First-principles data

DFT-LDA predicts that ScInAuAl (#47) (with the lattice vectors of ScInGaAl) has an electronic DOS in a window of about ±0.2 eV centered on the Fermi energy of 0.453 states/eV per atom.

DFT (PBEsol) predicts that Y2CuAgC (#123) has a V/N of 18.3 Å^3/atom.

r2SCAN+SOC gives BaSrF2 (#166) (-1.5% (0001) biaxial strain) a calculated energy gap of 0.00 eV.

WC predicts that MgGa2GeN4 (#121) has a hole eff. mass (directional harmonic avg.) of 0.482 m_e.

DFT-LDA gives NbPt2Cu (P4/mmm) (remark: doubtful: it includes the strain energy of another functional's geometry) a formation energy per atom of -0.27 eV/atom.

M06-SX predicts that Zr4NiCu (#123) has a calculated energy gap of 0.00 eV.

DFT (PBEsol) gives ScPOTeSe2 (#1) a V/N of 25.1 Å^3/atom.

HSE03 gives Ru2PtNi (#65) (+0.8% (100) biaxial strain) an electronic DOS in a window of about ±0.2 eV centered on the Fermi energy of 0.997 states/eV per atom, a Fermi-surface average of v_F of 4.991 10⁵ m/s, an elastic strain energy of 2.658 meV per atom and a mean biaxial stress (tension positive) of 3.662 GPa.

rigid-ion Morse (force field) predicts that Ba2ZrGeO6 (#123) has a lowest zone-center optical phonon frequency (negative if imaginary) of -150.4 cm⁻¹.

PET-OMat-S (machine-learned potential) gives Fe3Ga2Al (P4/mmm) a V/N of 12.0 Å^3/atom.

WC predicts that β-Mg3As2 (P-3m1) has a calculated energy gap of 0.85 eV. As measured, Mg3As2 (cubic, Ia-3) has a band gap of 2.6 eV.

MS2 gives Cd2ScZn (#216) a formation energy per atom of -0.23 eV/atom.

DFT (PBEsol) gives HfNbZn6 (#123) a lowest zone-center optical phonon frequency (negative if imaginary) of 104.2 cm⁻¹, a phonon-limited in-plane resistivity ρ_ab at room temperature of 24.82 uOhm cm, a phonon-limited resistivity along the c axis at room temperature of 30.20 uOhm cm, an electron-phonon coupling strength λ of 0.362 and an electronic MFP λ_e (T = 300 K) of 6.464 nm.

r2SCAN+D3(BJ) predicts that In2SeS (R3m) has a calculated min. direct gap of 1.046 eV.

vdW-DF3-opt2 predicts that LiIn2BiI6 (R3) (remark: doubtful) has an electron band mass of 1.93 m_e.

DFT (PBEsol) gives ScPSe3 (#11) a V/N of 22.3 Å^3/atom.